Computed values

DFT (r2SCAN) predicts that antifluorite diberyllium boride(311) in Fm-3m (11.0 Å thick) has a computed energy band gap of 0.0 eV.
HSE06+D3(BJ)-ATM predicts that Zn2SSe in P3m1 has a computed direct gap Eg,dir of 2.456 eV.
DFT-LDA gives neutral antisite aluminum on the indium sublattice (4-fold site) in In2GaAlO6 in Cm (relative to the pure elements, supercell of 30 atoms) (remark: doubtful: it includes the strain energy of another functional's geometry) a formation enthalpy of -4.1 eV.
DFT-LDA predicts that TaNbC2(110) in P4/mmm (8.9 Å thick) has a mean NN distance of 2.112 Å, a geometric slab thickness excluding atomic radii of 6.696 Å and a minimum atomic pair distance r_min of 2.024 Å.
DFT (PBEsol) gives Fe substituting for Ru in Ru2ZnSi in P4/mmm (12.5% Fe) a density of states within about 0.4 eV of the Fermi energy of 0.722 states/eV per atom, a spin polarization P close to the Fermi level of -21.16 %, a M_tot per cell of 2.808 μ_B and a max. atomic spin moment ms of 2.078 μ_B.
In experiments on undoped AlAs (zincblende, F-43m), the band gap is 2.15 eV (298 K). DFT-LDA predicts that silicon replacing arsenic in B3 aluminum arsenide (1-in-16 replacement) has a computed width of the largest electronic gap close to EF of 1.284 eV and a computed highest occupied to lowest unoccupied eigenvalue gap of 0.000 eV.
DFT-LDA gives GeBiSbSe4 in R3m an E_f of -0.2 eV atom⁻¹.
rev-vdW-DF2 gives face-centered cubic rhodium(111) (10.9 Å thick) a specific surface energy of 2.5 J/m^2.
DFT (PBEsol) predicts that MoAl12 in Im-3 has a V/N of 16 A^3/atom.
DFT (PBEsol) gives a sheet of TiSSe in P3m1 (1 layer) (remark: doubtful) a work function φ of 5.5 eV.
PBE+D3(BJ) predicts that TiSnS4 in Cm has an a-axis length of 23.42 Å, a lattice parameter b of 3.519 Å, a lattice constant c of 6.241 Å, a mass per unit volume of 3.948 g cm⁻³, a mean NN distance of 2.463 Å and a conventional unit-cell parameter β of 105.3 degrees.
WC gives Al substituting for Au in Au in Fm-3m (1 in 27) (remark: doubtful) a density of states within about 0.4 eV of the Fermi energy of 0.256 states/eV per atom.